First-principles data

r2SCAN+D3(BJ) run on trigonal AsSeI in No. 156 finished: reciprocal of the direction-averaged inverse hole effective mass = 0.567 m_0
BLYP+D3 run on cubic CaMgGe in No. 216 finished: enthalpy of formation = -0.68 eV/atom
GGA-PBEsol run on orthorhombic InAl4As4Sb in No. 44 finished: atomic volume = 25.1 A^3/atom
optB88-vdW run on AlIn3N2PAs in P1, -3% uniaxial strain along [001] finished: calculated Eg^dir = 0.252 eV
r2SCAN meta-GGA run on trigonal V2Ru in No. 164 finished: cell length a = 4.210 angstrom, c-axis lattice parameter = 5.154 angstrom, density = 8.518 g/cc, nearest-neighbor distance averaged over all atoms = 2.555 angstrom
rMS-RPBEl run on ScTiCu4GeAl in P4/mmm finished: atomic volume = 14.1 A^3/atom
AM05 run on orthorhombic Co4GaAl2Sn in No. 47 finished: density of electronic states g(E) within roughly 0.4 eV on either side of the Fermi level = 0.591 states/eV per atom, spin polarization around the Fermi energy = 11.59 %, highest spin moment of any atom = 0.577 μ_B
r2SCAN+rVV10 run on gray tin (tin), ε_biax = +2.4% in the (001) plane finished: density of electronic states g(E) within roughly 0.2 eV on either side of the Fermi level = 0.044 states/eV per atom, strain energy = 7.850 meV/atom, direction-averaged in-plane stress σip (positive for tension) = 1.504 GPa
HSE06 hybrid DFT run on orthorhombic ordered W0.5Mo1.5Nb in No. 38 finished: enthalpy of formation = -0.09 eV/atom
DFT-LDA run on BiSeBr in P63mc, +2.25% biaxial strain in the (0001) plane finished: strain energy = 5.607 meV/atom, direction-averaged in-plane stress σip (positive for tension) = 1.348 GPa
PET-MAD-S 1.6 (machine-learned potential) run on orthorhombic GaAlB2P4 in No. 38, ε_biax = -1% in the (001) plane finished: atomic volume = 15.5 A^3/atom
MACE-MPA-0+D3(BJ) (machine-learned potential) run on Ba3P2O2S6 in P-3m1 finished: wavenumber of the lowest-lying optical phonon at the Brillouin zone centre (negative if imaginary) = -43.80 cm-1